| Compound | Space group | Method | Result |
|---|---|---|---|
| Mg2IrAg | Fm-3m | r²SCAN | mean Bader basin volume (Mg) 5.4 Å³; mean Bader basin volume (Ir) 31.0 Å³; mean Bader basin volume (Ag) 22.3 Å³ |
| tetragonal BaMnSbF | P4/nmm | r2SCAN+rVV10 | mean Bader basin volume (Ba) 25.5 Å³; mean Bader basin volume (Mn) 16.3 Å³; mean Bader basin volume (Sb) 39.9 Å³; mean Bader basin volume (F) 15.1 Å³ |
| LaIr2SnSb | P4/nmm | r²SCAN | mean Bader basin volume (La) 22.1 Å³; mean Bader basin volume (Ir) 24.5 Å³; mean Bader basin volume (Sn) 19.1 Å³; mean Bader basin volume (Sb) 19.8 Å³ |
| β-SnS | - | r2SCAN+rVV10 | mean Bader basin volume (Sn) 22.0 Å³; mean Bader basin volume (S) 25.8 Å³ |